DFT results

| Compound | Symmetry | System | Method | Remark | Result |
|---|---|---|---|---|---|
| PdNiAuIn | Pmmm | - | GGA-PBEsol | - | bulk modulus 169 GPa |
| Pd₂Cu₃In₂ | C2/m | - | MACE-MPA-0 (machine-learned potential) | - | shear modulus (Hill average) 31.20 GPa; Young's modulus (Hill average) 85.56 GPa; Poisson's ratio (Hill average) 0.371; longitudinal speed of sound in a polycrystal 3.980 km/s; transverse speed of sound in a polycrystal 1.802 km/s; elastic Debye temperature 241.9 K |
| LiNaBi₂S₄ | P2/m | at the lattice parameters of LiNaBi₂Se₄ | DFT-LDA | - | calculated smallest direct gap 1.379 eV |
| C4H12I4N2 | P-1 | - | HSE06+D3 | - | longest distance from C to its first shell of neighbours 1.091 Å |
| C₄H₅BrClN₃ | P1̄ | - | HSE06+D3 | doubtful | hole mass (harmonic mean over directions) 1.768 m_e |
| ZrCuAl | Imma | - | r²SCAN | doubtful | magnetic moment 0.35 μB/atom |
| Rh₇Sn₃ | C2/m | uniaxial strain ε = -1.5% along [010] | GGA-PBEsol | - | volume 15.3 Å³/atom |
| InTiTe₂ | P4/mmm | - | HSE | - | magnetic moment 0.48 μB/atom |